{"compound": "tetragonal FePt5Zn4", "space_group": "P4/mmm", "system": "(110) slab, d_slab = 4.0 Å", "method": "PBEsol+SOC", "net magnetic moment μ [μB per atom]": 0.3}
{"compound": "monoclinic TiNi2Al5", "space_group": "P2/m", "system": "Al-site Ga (site 3 of 4), 1 out of 20", "method": "BEEF-vdW", "D(E) averaged from about 0.4 eV below to about 0.4 eV above EF [states/eV per atom]": 0.607}
{"compound": "TiNb5Mo6", "space_group": "Immm", "system": "neutral Ti-on-Mo antisite (next to 7 Nb and 1 Ti), 24-atom cell", "method": "r2SCAN meta-GGA", "D(E) averaged from about 0.4 eV below to about 0.4 eV above EF [states/eV per atom]": 0.904}
{"compound": "hexagonal V2WB6", "space_group": "P6/mmm", "system": "neutral B vacancy, relative to the pure elements, supercell of 27 atoms", "method": "DFT (PBEsol)", "ΔEf [eV]": 0.0}
{"compound": "tetragonal MoMnFeAl", "space_group": "P4mm", "system": "Mn-site Ti, 1 out of 8", "method": "r2SCAN+rVV10", "energy of substitution [eV]": 0.8}
{"compound": "pyrite-type GeN2", "system": "(110) slab, d_slab = 9.9 Å", "method": "DFT (PBEsol)", "electron work function [eV]": 5.0}
{"compound": "hexagonal Hf6PdGa2", "space_group": "P-62m", "system": "(10-10) slab, d_slab = 20.2 Å", "method": "HSE06 hybrid DFT", "electron work function [eV]": 4.1}
{"compound": "tetragonal Cs2ZnSnTe4", "space_group": "I-42m", "method": "GAM", "cell volume per atom [A^3/atom]": 43}
{"compound": "hexagonal Ti6GaSi", "space_group": "P-6m2", "system": "Si-site Ge, 1 out of 6", "method": "HSE06 hybrid DFT", "energy of substitution [eV]": 0.2}
{"compound": "Ru8GeSi7", "space_group": "P4/mmm", "system": "neutral Si vacancy (site 5 of 5), 32-atom cell", "method": "r2SCAN meta-GGA", "D(E) averaged from about 0.4 eV below to about 0.4 eV above EF [states/eV per atom]": 0.248}
{"compound": "NaCrSe2", "space_group": "P-3m1", "system": "Ni substituting for Cr, 1 in 9", "method": "SevenNet-0 (machine-learned potential)", "energy of substitution [eV]": 1.3}
{"compound": "tetragonal La5As4S", "space_group": "I4/mmm", "system": "(110) slab, d_slab = 6.1 Å", "method": "r2SCAN meta-GGA", "average nearest-neighbour interatomic distance [Å]": 2.960, "slab thickness between the outermost nuclei [Å]": 3.107, "shortest interatomic contact [Å]": 2.855}
{"compound": "monoclinic Y2ScZr3N6", "space_group": "C2/m", "system": "(010) slab, d_slab = 4.9 Å", "method": "DFT (PBEsol)", "electron work function [eV]": 2.8}
{"compound": "tetragonal LaNiCuSi2", "space_group": "P4/nmm", "system": "(100) slab, d_slab = 4.1 Å", "method": "HSE06 hybrid DFT", "D(E) averaged from about 0.2 eV below to about 0.2 eV above EF [states/eV per atom]": 0.294}
{"compound": "orthorhombic LaRhSi2", "space_group": "Cmcm", "method": "PET-OMat-S (machine-learned potential)", "GH [GPa]": 39.03, "Young's modulus E in the Hill approximation [GPa]": 104.4, "ν (Hill average)": 0.338, "longitudinal sound speed in the polycrystalline material [km s⁻¹]": 5.006, "transverse wave speed cT in a polycrystalline solid [km s⁻¹]": 2.476, "elastic Debye temperature θD [K]": 307.8}
{"compound": "Ba2ZnBi2", "space_group": "Cmc21", "system": "(100) surface, 9.7 Å film", "method": "r2SCAN meta-GGA", "calculated Eg^dir [eV]": 0.716}
{"compound": "tetragonal Ta6CrRu", "space_group": "I4/mmm", "system": "Ru-site Fe, 1 out of 4", "method": "HSE12s", "D(E) averaged from about 0.4 eV below to about 0.4 eV above EF [states/eV per atom]": 0.566}
{"compound": "tetragonal SnSi3", "space_group": "P-4m2", "system": "neutral Si vacancy (site 3 of 5), simulation box of 24 atoms", "method": "BLYP", "maximum local spin moment [Bohr magnetons]": 0.014}
{"compound": "orthorhombic Zr4C2NO", "space_group": "Cmmm", "method": "SevenNet-0 (machine-learned potential)", "heat of formation [eV/atom]": -1.6}
{"compound": "Ca5Au2", "space_group": "C2/c", "system": "(001) surface, 3.8 Å film", "method": "DFT (PBEsol)", "surface energy per unit area [J m⁻²]": 0.6}
{"compound": "hexagonal Hf4C2SiGe", "space_group": "P-6m2", "system": "(11-20) slab, d_slab = 8.1 Å", "method": "HSE03", "electron work function [eV]": 3.4}
{"compound": "cubic MnIr3", "space_group": "Pm-3m", "system": "(111) slab, d_slab = 8.7 Å", "method": "WC", "net magnetic moment μ [μB per atom]": 0.6}
{"compound": "rhombohedral SnSSe", "space_group": "R3m", "system": "neutral S vacancy (site 1 of 2), simulation box of 24 atoms", "method": "DFT (PBEsol)", "remark": "doubtful", "net μ_spin per cell [Bohr magnetons]": 0.145, "maximum local spin moment [Bohr magnetons]": 0.021}
{"compound": "MgZn3Se3Te", "space_group": "P3m1", "method": "DFT (PBEsol)", "elastic Debye temperature θD [K]": 242.7}